| Crystal | Space group | Case | Functional | Remark | Result |
|---|---|---|---|---|---|
| BeO | P63mc, No. 186 | glide on (0001) with slip vector 1/3[1-100], glide-set plane | PBEsol on r²SCAN geometries | not checked against measurements | γ_us (normal relaxation only) 1718 mJ/m²; GSFE at full slip (normal relaxation only) 70.1 mJ/m² |
| BN | P63mc, No. 186 | glide on (0001) with slip vector 1/3[1-100], glide-set plane | PBEsol on r²SCAN geometries | not checked against measurements | γ_us (normal relaxation only) 3499 mJ/m²; GSFE at full slip (normal relaxation only) -212 mJ/m² |
| AlNi | Pm-3m, No. 221 | slip along [001] on the (110) plane, biaxially stretched by 2% in the plane | LDA on r²SCAN geometries | not checked against measurements | γ_us (normal relaxation only) 1360 mJ/m² |
| Si | Fd-3m, No. 227 | glide on (111) with slip vector 1/2[1-10], shuffle plane, p-type with a carrier density of 2×10²⁰ cm⁻³ | DFT (r2SCAN) | not checked against measurements | γ_us (normal relaxation only) 1819 mJ/m²; fractional slip displacement at the energy maximum, relaxed only along the plane normal 0.5; τ_max (relaxed only along the normal) 16.28 GPa |
| PbSe | Fm-3m, No. 225 | glide on (111) with slip vector 1/2[1-10] | DFT (r2SCAN) | not checked against measurements; the crystal is soft or unstable, so it depends on the cell's height | γ_us (normal relaxation only) 476 mJ/m²; fractional slip displacement at the energy maximum, relaxed only along the plane normal 0.5; τ_max (relaxed only along the normal) 3.69 GPa |
| Ti | P63/mmc, No. 194 | glide on (0001) with slip vector 1/3[1-100], stretched by 3% perpendicular to the plane, with the work term for that constant stress included | RPBE on r²SCAN geometries | not checked against measurements; the true top may lie between two points | γ_us (normal relaxation only) 358 mJ/m²; GSFE at full slip (normal relaxation only) 255 mJ/m² |
| GaN | P63mc, No. 186 | glide on (10-10) with slip vector 1/3[-12-10], interlayer gap 1.79 Å at the cut, pre-compressed by 3% along the slip-plane normal, stress held constant and its work counted | PBEsol on r²SCAN geometries | not checked against measurements | γ_us (normal relaxation only) 2555 mJ/m² |
| MoC | P-6m2 | slip by 1/3[11-20] on (0001) | PBEsol on r²SCAN geometries | not checked against measurements | unstable stacking-fault energy, also relaxed sideways 2231 mJ/m² |
| GaNi3 | Pm-3m, No. 221 | glide on (001) with slip vector 1/2[110], d = 1.77 Å between the atomic planes on either side of the cut | RPBE on r²SCAN geometries | not checked against measurements | γ_us (normal relaxation only) 917 mJ/m²; GSFE at full slip (normal relaxation only) -26.3 mJ/m² |
| AlN | P63mc, No. 186 | glide on (0001) with slip vector 1/3[1-100], glide-set plane, compressed 3% along the slip-plane normal, with the work term of that constant normal stress included in the energy | DFT (r2SCAN) | not checked against measurements | γ_us (normal relaxation only) 2785 mJ/m²; fractional slip displacement at the energy maximum, relaxed only along the plane normal 0.5; τ_max (relaxed only along the normal) 48.19 GPa; GSFE at full slip (normal relaxation only) 310 mJ/m² |
| GaP | F-43m, No. 216 | glide on (110) with slip vector 1/2[1-10] | LDA on r²SCAN geometries | not checked against measurements | unstable stacking-fault energy, also relaxed sideways 1785 mJ/m² |
| Cd | P63/mmc, No. 194 | glide on (0001) with slip vector 1/3[1-100] | DFT (r2SCAN) | not checked against measurements | γ_us (normal relaxation only) 69.7 mJ/m²; fractional slip displacement at the energy maximum, relaxed only along the plane normal 0.68; τ_max (relaxed only along the normal) 1.15 GPa; GSFE at full slip (normal relaxation only) 65.0 mJ/m² |